Calculated properties

| Compound | Case | Functional | Remark | Result |
|---|---|---|---|---|
| D513 Cu2Al3(11-20) with one adsorbed C atom per cell | 142 Å² surface cell | r2SCAN | - | mean Al-C bond length between added atoms and the substrate 2.04 Å; mean Cu-C bond length between added atoms and the substrate 2.02 Å |
| CsCl-type NiAl with its (110) face coated by a thin layer of melt-quenched SiC | overlayer of 43 atoms/nm², configurational average (n = 2), 93 Å² surface supercell | r2SCAN | a learned potential made the layer | mean Al-C bond length between added atoms and the substrate 2.05 Å; mean Al-Si bond length between added atoms and the substrate 2.63 Å; mean Ni-C bond length between added atoms and the substrate 2.12 Å; mean Ni-Si bond length between added atoms and the substrate 2.40 Å |